Crystal & System & Method & Remark & Result \\
\hline
monoclinic gallia & point defect Nb$_{Ga}$, direction-averaged, octahedral Ga position, defect charge +2, carrier scattering of phonons omitted & r²SCAN + T-matrix and Boltzmann transport & this method missed its lab check on dopants that give free carriers; the defect's scattering is probably a little low & lattice thermal conductivity (LTC) with 1 × 10^17 defects/cm^3 at room temperature 18.7 W/mK; lattice thermal conductivity κ$_{L}$ (300 K, 1e18 defects/cm³) 18.7 W/mK; lattice heat conductivity for 1 × 10¹⁹ defects per cubic centimeter at room temperature 18.2 W/mK; κ$_{ph}$ (T = 300 K, N$_{def}$ = 1 × 10²⁰ cm⁻³) 15.2 W/mK; lattice thermal conductivity at room temperature for a defect concentration of 1 × 10²¹ cm⁻³ 8.55 W/mK \\
3C-silicon carbide & point defect Fe$_{Si}$, defect charge -1, spin moment 5 μ$_{B}$, concentration 1·10²⁰ cm⁻³, neglecting scattering by free electrons and holes & r²SCAN + T-matrix and Boltzmann transport & this method missed its lab check on dopants that give free carriers; the defect's scattering is probably a little low; leaves out scattering by the defect's spin or reorientation; may not be converged in the phonon mesh & lattice thermal conductivity at room temperature with a boundary scattering length of 20 nm 30.0 W/mK; lattice thermal conductivity at room temperature with a boundary scattering length of 100 nm 66.4 W/mK; lattice thermal conductivity at room temperature with a boundary scattering length of 1000 nm 120 W/mK \\
cubic gallium(III) arsenide & point defect O$_{i}$, charge state -2, free-carrier scattering neglected, defect concentration 1 × 10²⁰ cm⁻³ & r²SCAN + T-matrix and Boltzmann transport & this method missed its lab check on dopants that give free carriers; the defect's scattering is probably a little low & lattice thermal conductivity at room temperature with a boundary scattering length of 20 nm 4.95 W/mK; lattice thermal conductivity at room temperature with a boundary scattering length of 100 nm 9.08 W/mK; lattice thermal conductivity at room temperature with a boundary scattering length of 1000 nm 15.5 W/mK \\
diamond (carbon) & point defect As$_{i}$, +2 charge state with 1 unpaired e⁻, excluding scattering by free carriers & PBEsol (partly with r²SCAN force constants) + T-matrix and Boltzmann transport & the same calculation in r2SCAN missed its lab check on dopants that give free carriers; leaves out scattering by the defect's spin or reorientation; from a small supercell, whose images affect the defect strongly & lattice thermal conductivity (LTC) with 1 × 10^17 defects/cm^3 at room temperature 2280 W/mK; lattice thermal conductivity κ$_{L}$ (300 K, 1e18 defects/cm³) 2020 W/mK; lattice heat conductivity for 1 × 10¹⁹ defects per cubic centimeter at room temperature 1200 W/mK; κ$_{ph}$ (T = 300 K, N$_{def}$ = 1 × 10²⁰ cm⁻³) 388 W/mK \\